Simulation summary

a single N adatom on bare tetragonal W2N(001), of the β-Mo2N type; transition-state theory on RPBE with rev-vdW-DF2's prefactor (remark: the same calculation in r2SCAN+rVV10 missed its lab check on barriers; the adatom is metastable, as it's lower once it enters or rearranges the surface; the surface is metastable, as it has a lower form); adatom hop rate per path along the second-easiest diffusion direction at 25 °C 0.012 s⁻¹; adatom hop rate per path along the second-easiest diffusion direction at 100 °C 12 s⁻¹; adatom hop rate per path along the second-easiest diffusion direction at 250 °C 33000 s⁻¹; adatom hop rate per path along the second-easiest diffusion direction at 400 °C 2.6e+06 s⁻¹
the gas-phase reaction ZnBr2 + HF → ZnFBr + HBr; PBE0-D3(BJ) (remark: not checked against measurements); reaction enthalpy at 298 K 79.8 kJ mol⁻¹; entropy of reaction at 298 K and 1 bar 11 J/(mol K)
amorphous Al₂O₃ on an amorphous Si₃N₄ substrate, mean line of the regular Al atoms inside the amorphous Al2O3 in a stack; PBEsol ΔSCF on HSE06 geometries (remark: one small model of the interface); Al 2p core-electron binding energy (CEBE) relative to Ev of amorphous Si₃N₄, after one-point calibration to experiment 75.08 eV
pristine Mo(110), C atom (bonded to 3 H and Si; one of 2 alike) of intact adsorbed SiMe2(NMe2)2, coverage 0.89 per nm²; r2SCAN ΔSCF on r2SCAN+rVV10 geometries (remark: not checked against measurements; at best metastable, as a reacted form is lower); initial-state part of the C 1s shift (relative to C bonded to 3 H and Si in gaseous SiMe2(NMe2)2, after adding the adsorbate-free surface's work function) 2.11 eV
interstitial O in amorphous In-Ga-Zn oxide (In:Ga:Zn = 1:3:6), at a site where it rests at charge 0 as a peroxide ion, with O bonded to Zn at 1.97 Å, In at 2.19 Å, and O bonded to Ga at 1.86 Å, Zn at 2.13 Å, Zn at 2.23 Å, Fermi level at the conduction band minimum, against ½O2; HISS (remark: a learned potential made the glass; not checked against measurements, and a related check on crystals missed; a single hole may be bound too weakly; one site in one model; a lower form of another sort isn't counted); defect formation energy, q = -1 -0.77 eV
bare Ru(0001) surface, H2 adsorbed on a full inhibitor layer of (dimethylamino)trimethylsilane (bound by SiMe3(NMe2) → SiC5H14N* + ½ H2; 1.9 per nm²), 1.57 nm² cell; transition-state theory on r2SCAN+rVV10 (remark: this method missed its lab check on layers' densities and losses; includes a rearrangement of the surface; the adsorbed molecule has a nearly broken bond); Arrhenius activation energy for molecular desorption (250 °C) 0.25 eV; log10 of the prefactor of molecular desorption in s⁻¹ at 250 °C 15.0; base-10 logarithm of the rate constant for desorption of the intact molecule in s⁻¹ at 150 °C 12.0; base-10 logarithm of the rate constant for desorption of the intact molecule in s⁻¹ at 250 °C 12.6; base-10 logarithm of the rate constant for desorption of the intact molecule in s⁻¹ at 350 °C 13.0
an isolated pair of neutral Ne and I atoms, lowest electronic state found, relative to the separate atoms; scalar-relativistic Hartree-Fock (remark: not checked against measurements); potential energy of interaction with the atoms 1.8 Å apart 4.860 eV; potential energy of interaction with the atoms 2 Å apart 2.596 eV; potential energy of interaction with the atoms 2.2 Å apart 1.375 eV; potential energy of interaction with the atoms 2.4 Å apart 0.721 eV; potential energy of interaction with the atoms 2.6 Å apart 0.373 eV; potential energy of interaction with the atoms 2.8 Å apart 0.191 eV
the gas-phase dissociative electron attachment e⁻ + SnF4(NH3) → SnF3(NH3) + F⁻; PBE0-D3(BJ)//ωB97X-D3(BJ) (remark: not checked against measurements); thermochemical reaction threshold ΔE(0 K) 1.39 eV
aqueous cleavage of the Si-O bond of Si(OCH3)2(CH2OC(O)(CH2CH2CH3))-OCH3 by acid hydrolysis with H3O⁺, 3 further explicit waters, etchant at 1 mol/L, associative path; ωB97M-V/SMD//B3LYP-D4 (remark: this method missed its lab check; the change with temperature is unreliable; probably too high, as the hydronium must stay beside the bond); activation free energy at 80 °C (largest rise from the reactants or any earlier minimum) 79.1 kJ mol⁻¹; log10(k_Eyring/s⁻¹) per bond at 80 °C with 1 mol/L etchant 1.2; activation free energy at 160 °C (largest rise from the reactants or any earlier minimum) 96.9 kJ mol⁻¹; log10(k_Eyring/s⁻¹) per bond at 160 °C with 1 mol/L etchant 1.3
antipolar orthorhombic Pbca ZrO₂ with a beryllium cation fraction of 6.25% and a compensating oxygen-vacancy concentration of 3.12% of O sites, stress-free, one quasi-random Zr30Be2O62 cell; DFT (PBEsol) (remark: not checked against measurements); computed band gap Eg (counting any defect levels) 3.62 eV
L12 Al₃Sc Σ5 (210)[001] symmetric tilt boundary with Ag replacing Al, 0.89 solute atoms per nm²; LAK + Landauer transport (remark: the same calculation in r2SCAN missed its lab check on pure metals' clean boundaries; may not be converged); ΔRA relative to the clean boundary 0.33 fΩ m²; RA 1.90 fΩ m²; average electron reflection coefficient 52.1 %; Landauer conductance per unit area 0.2751 ×10¹⁵ S/m²
Si(001)-(2×1):H surface with SB steps of the rebonded type, bare only at the reaction site, reaction H2O(g) → OH* + H* (dissociative adsorption) at the two atoms of the upper terrace's last dimer (bare Si and bare Si), 4.73 nm² cell; transition-state theory on r2SCAN+rVV10 (remark: this method missed its lab check on barriers); log10 of the rate in s⁻¹ per unoccupied site for gas-phase reactant at 1 Torr crossing the barrier at 800 °C 4.7; log10 of the rate in s⁻¹ per unoccupied site for gas-phase reactant at 1 Torr crossing the barrier at 1000 °C 4.4
aqueous cleavage of the Si-O bond of Si(OH)3-OH by HF2⁻ with NH4⁺, 3 further explicit waters, etchant at 1 mol/L, its parts already together, associative path; r2SCAN-D4/SMD//B3LYP-D4 (remark: this method missed its lab check); free energy of the pre-reaction complex with respect to the isolated reactants at 25 °C 2.7 kJ mol⁻¹; Gibbs free energy of the first transition state (Si-F bond formation and H transfer) relative to the separated reactants at 25 °C 40.8 kJ mol⁻¹; Gibbs free energy of the first intermediate (adduct) relative to the separated reactants at 25 °C 25.9 kJ mol⁻¹; Gibbs free energy of the second intermediate (adduct) relative to the separated reactants at 25 °C 20.9 kJ mol⁻¹; G(TS3, Si-O breaking) − ΣG(isolated reactants) at 25 °C 22.3 kJ mol⁻¹; free energy of the product complex with respect to the isolated reactants at 25 °C -7.8 kJ mol⁻¹
amorphous In-Ga-Zn oxide (In:Ga:Zn = 2:1:2), Zn atom (bonded to 4 O; 3.40 Å from the defect) at an O vacancy holding one H (charge +1; as H on metal; the missing O was bonded to 3 In and 1 Zn; nearest metals Zn at 1.8 Å, In at 2.2 Å, In at 2.4 Å, In at 2.6 Å and In at 3.2 Å); HSE06 on r2SCAN geometries (remark: such values missed their lab check; a learned potential made the glass); electric quadrupole interaction constant C_Q(⁶⁷Zn) 38.4 MHz
ferroelectric Pca2_1 Hf₀.₅Zr₀.₅O₂(001) film sandwiched between W(111) electrodes under short-circuit conditions, 8 cation planes thick, ordered alloy, bcc W strained to fit the film, abrupt single-domain model, polarization counted from cubic fluorite; r2SCAN+rVV10 (remark: not checked against measurements; the electrode is strained by up to 6.7%); normal component of the electric field within the film (negative if directed against the polarisation) 3.5 MV/cm
V_Hf on HfSi(110) (FeB prototype, Si termination), top atoms shifted to the lowest form found in the cut's own cell; RPBE (remark: the same calculation in r2SCAN missed its lab check on pure metals' adatoms; a lower path may exist; uses lower magnetic states in which it wasn't relaxed); diffusion barrier Em along [001] 3.70 eV; effective diffusion barrier along [001], formation energy plus migration barrier, stoichiometric crystal at 300 °C 4.10 eV; barrier height for migration crosswise to [001] 3.63 eV; Ea of diffusion ⊥ [001], formation energy included, stoichiometric crystal at 300 °C 4.03 eV